Computed values

r²SCAN+rVV10 gives a (001)-oriented surface of SnTa2SeS4 [P-1] a surface energy γ of 0.2 J/m². DFT-r2SCAN predicts that the (10-10) surface of KPt3Ga2 [P6/mmm] has a surface energy γ of 1.1 J/m². DFT-r2SCAN gives a (100)-oriented surface of Ca2Pd7Al [P4/mmm] a surface energy γ of 1.4 J/m². r²SCAN+rVV10 predicts that a (011)-oriented surface of LiLaCu2Se3 [Pnma] has a surface energy γ of 0.6 J/m².